DFT results

1. Zr5N5O2 (space group C2/m), neutral O vacancy, 36-atom cell: r2SCAN meta-GGA density of states within about 0.4 eV of the Fermi level 0.154 states/eV per atom
2. CrZr10Sb4As (space group C2, No. 5), neutral Sb interstitial, 32-atom cell: r2SCAN meta-GGA density of states within about 0.4 eV of the Fermi level 0.694 states/eV per atom
3. PdPt4S8 (space group R-3m, No. 166): r2SCAN meta-GGA density of states within about 0.4 eV of the Fermi level 0.172 states/eV per atom
4. AuAg7Hf (space group Imm2, No. 44): r2SCAN meta-GGA density of states within about 0.4 eV of the Fermi level 0.500 states/eV per atom, energy of mixing from HfAu8 and HfAg8 in the I4/mmm structure -15.30 meV/atom
5. BiPdSe (space group P3m1, No. 156): r2SCAN meta-GGA density of states within about 0.4 eV of the Fermi level 0.424 states/eV per atom
6. Mn2W (space group P63/mmc, No. 194), Mg atom occupying a Mn lattice site (site 1 of 2), 1 in 24: r2SCAN meta-GGA density of states within about 0.4 eV of the Fermi level 1.208 states/eV per atom
7. BiInAg (space group F-43m, No. 216): r2SCAN+D3(BJ)-ATM+SOC density of states within about 0.4 eV of the Fermi level 0.455 states/eV per atom
8. Al2Cu5Ni (space group Fddd, No. 70), Hg atom occupying an Al lattice site, 1 in 8: r2SCAN+SOC density of states within about 0.4 eV of the Fermi level 0.363 states/eV per atom
9. MgPd2Y3 (space group P4/mmm, No. 123): HSE06 hybrid DFT density of states within about 0.4 eV of the Fermi level 0.573 states/eV per atom
10. Mo2Ir3Rh3 (space group P-6m2), Fe substituting for Ir, 1 in 9: DFT-LDA density of states within about 0.4 eV of the Fermi level 0.747 states/eV per atom, spin polarisation near the Fermi level 1.38 %, net spin moment of the cell 0.866 μB, largest spin moment on one atom 1.218 μB
11. Hf3Si2 (space group P4/mbm, No. 127), Sb atom occupying a Si lattice site, 1 in 12: HSE06 hybrid DFT density of states within about 0.4 eV of the Fermi level 0.481 states/eV per atom
12. Sn2Si9C (space group P3m1, No. 156), neutral vacancy on the Si sublattice (site 1 of 9), 36-atom cell: DFT-LDA (remark: doubtful: a label or description may not fit the structure that was computed) density of states within about 0.4 eV of the Fermi level 0.149 states/eV per atom
13. rock-salt columbium carbide (space group Fm-3m, No. 225): DFT (PBEsol) density of states within about 0.4 eV of the Fermi level 0.361 states/eV per atom
14. AlPtMo6 (space group P-4m2, No. 115), neutral Mo-on-Al antisite, 32-atom cell: r2SCAN+D3(BJ)-ATM density of states within about 0.4 eV of the Fermi level 0.714 states/eV per atom
15. HfCoF6 (space group Fm-3m, No. 225), neutral Co interstitial, 32-atom cell: r2SCAN meta-GGA density of states within about 0.4 eV of the Fermi level 0.494 states/eV per atom, spin polarisation near the Fermi level -99.96 %, net spin moment of the cell 13 μB, largest spin moment on one atom 2.444 μB
16. AuPt3Sr2Ge4 (space group P-4m2, No. 115), neutral vacancy on the Pt sublattice (5-fold site), 30-atom cell: OFR2 density of states within about 0.4 eV of the Fermi level 0.443 states/eV per atom
17. Sc4RuAg (space group P4/mmm), neutral Ag vacancy, 24-atom cell: DFT (PBEsol) density of states within about 0.4 eV of the Fermi level 1.248 states/eV per atom
18. Sn2Mg5 (space group Ibam, No. 72): BLYP density of states within about 0.4 eV of the Fermi level 0.383 states/eV per atom
19. VMoN2 (space group P-6m2), Ta substituting for V, 1 in 9: HISS density of states within about 0.4 eV of the Fermi level 0.368 states/eV per atom
20. ZnAuNi2 (space group P4/mmm, No. 123): r2SCAN meta-GGA density of states within about 0.4 eV of the Fermi level 0.724 states/eV per atom, spin polarisation near the Fermi level -56.61 %, largest spin moment on one atom 0.390 μB
21. Cu4Ca2Si3P (space group P4mm, No. 99), C atom occupying a P lattice site, 1 in 4: r2SCAN meta-GGA density of states within about 0.4 eV of the Fermi level 0.260 states/eV per atom
22. B2 NiAl (space group Pm-3m): GAM density of states within about 0.4 eV of the Fermi level 0.447 states/eV per atom
23. Sn2GaAg (space group P4/mmm, No. 123), Ge atom occupying a Sn lattice site, 25% Ge: DFT-LDA density of states within about 0.4 eV of the Fermi level 0.359 states/eV per atom
24. Zn6RuIrLa8 (space group Cmmm, No. 65): DFT (PBEsol) density of states within about 0.4 eV of the Fermi level 0.779 states/eV per atom, energy of mixing from La4RuZn3 and La4IrZn3 in the I4/mmm structure -0.412 meV/atom